First-principles data

Q: What does GGA-PBEsol give for GaAl2B2P2N3 (Cm)?
A: The calculated band gap Eg is 0.0 eV.

Q: What does r2SCAN+rVV10 give for the (110) surface of MgY3Ir2 (P4/mmm) (9.8 Å film)?
A: The calculated band gap Eg is 0.0 eV.

Q: What does HSEsol give for the (100) surface of YZnSn2 (P4/nmm) (4.3 Å film)?
A: The calculated band gap Eg is 0.0 eV.

Task: estimate the HISS+SOC result for a 2D sheet of In2PbF4 (I4/mmm) (3-layer-thick film).
Answer: calculated band gap Eg 1.4 eV